r²SCAN + SOC predicts that electrons in the conduction band of LaAuSb₂ [P4/nmm] (remark: The undoped crystal's own electrons and holes change the coefficient by 10 μV/K or more up to 10²¹ per cm³ at 300 K, up to 10²¹ at 600 K and up to 10²¹ at 900 K, and the second set's often at heavier doping and lower temperature too. Those values hang on the overlap, and on giving electrons and holes the same relaxation time. r2SCAN can close a real gap. HSE06 gives these bands no gap) has a Seebeck coefficient at 300 K (doping 1e+18 per cm³) of -12 μV/K, a Seebeck coefficient at 300 K (doping 1e+19 per cm³) of -12 μV/K, a Seebeck coefficient at 300 K (doping 1e+20 per cm³) of -11 μV/K and a Seebeck coefficient at 300 K (doping 1e+21 per cm³) of -1 μV/K.
r²SCAN + SOC predicts that electrons in the conduction band of CaS₂O₇ [P-1] has a Seebeck coefficient at 300 K (doping 1e+21 per cm³) of -19 μV/K.